Formula; Space group; Case; Theory; Remark; Result; experiment
Zr₃GeO₈; #121; -; HSE06+BSE; -; "binding energy of the lowest direct exciton 0.562 eV; energy of the lowest bright exciton 5.499 eV; refractive index at 589 nm with excitons 2.236"; -
C₂H₆Zn; #14; external pressure of 2 GPa; HSE06+BSE; -; "binding energy of the lowest direct exciton 1.071 eV; energy of the lowest bright exciton 4.936 eV; refractive index at 589 nm with excitons 1.971"; -
ZnBi₂F₈; #12; -; G0W0+BSE; -; "binding energy of the lowest direct exciton 1.248 eV; refractive index at 589 nm with excitons 1.698"; -
SrMgO₄; #5; -; HSE06+BSE; -; "binding energy of the lowest direct exciton 2.915 eV; energy of the lowest bright exciton 4.550 eV"; -
AlNbO4; F-43m; -; G0W0+BSE; -; "binding energy of the lowest direct exciton 2.892 eV; energy of the lowest bright exciton 5.409 eV; refractive index at 589 nm with excitons 1.574"; -
K3ScCl6; R-3; +0.8% uniaxial strain along [0001]; HSE06+BSE; -; "binding energy of the lowest direct exciton 2.354 eV; energy of the lowest bright exciton 3.948 eV; refractive index at 589 nm with excitons 1.756"; -
fluorite-type SrCl2; Fm-3m; +1.2% biaxial strain in the (111) plane; G0W0+BSE; -; "binding energy of the lowest direct exciton 0.786 eV; refractive index at 589 nm with excitons 1.784"; unstrained SrCl2 (Fm-3m): refractive index 1.65 (at 589 nm)
ferroelectric LiTaO₃; #161; external pressure of 15 GPa; HSE06+BSE; -; "binding energy of the lowest direct exciton 0.568 eV; energy of the lowest bright exciton 5.292 eV; refractive index at 589 nm with excitons 2.293"; LiTaO3 (R3c) at ambient pressure: refractive index 2.18 (single crystal, at 633 nm, listed as n0)
K₂HSI; #11; -; HSE06+BSE; -; "binding energy of the lowest direct exciton 0.878 eV; energy of the lowest bright exciton 3.735 eV; refractive index at 589 nm with excitons 1.928"; -
RbAsS₂; #9; (010) in-plane biaxial strain of +2%, no out-of-plane cell relaxation; HSE06+BSE; -; "binding energy of the lowest direct exciton 1.039 eV; energy of the lowest bright exciton 1.830 eV"; -
CsZnInBr₂Cl₄; #5; -; HSE06+BSE; -; "binding energy of the lowest direct exciton 1.329 eV; energy of the lowest bright exciton 3.530 eV; refractive index at 589 nm with excitons 1.909"; -
BeO; #176; -; HSE06+BSE; -; "binding energy of the lowest direct exciton 0.803 eV; energy of the lowest bright exciton 7.509 eV; refractive index at 589 nm with excitons 1.685"; "BeO (P63mc): refractive index 1.679 (extrapolated to infinite wavelength); BeO (wurtzite, P63mc): exciton binding energy 175 meV"
Rb₂CdZnF₆; #225; -; HSE06+BSE; -; "binding energy of the lowest direct exciton 1.238 eV; refractive index at 589 nm with excitons 1.573"; -
CaSiTeO6; P-6c2; +4.5% uniaxial strain along [0001]; HSE06+BSE; -; "binding energy of the lowest direct exciton 1.170 eV; energy of the lowest bright exciton 4.696 eV; refractive index at 589 nm with excitons 1.880"; -
RbLuRuH6; F-43m; -; HSE06+BSE; doubtful; "binding energy of the lowest direct exciton 0.912 eV; energy of the lowest bright exciton 3.012 eV; refractive index at 589 nm with excitons 2.436"; -
InAsS4; I-4; -; HSE06+BSE; -; "binding energy of the lowest direct exciton 0.748 eV; energy of the lowest bright exciton 3.131 eV; refractive index at 589 nm with excitons 2.566"; -